DFT results

RPBE on r2SCAN geometries run on substitutional Bi on the Nb site in amorphous Ni60Nb40, avg. over sites (remark: the same calculation in r2SCAN missed its lab check; a learned potential made the glass; only 1 site gave a value; sites were chosen for an easy hop of the host's atom) finished: Q − Q_self for the vacancy hop, with Nb as the self-diffusing atom (barrier difference less binding) = -0.55 eV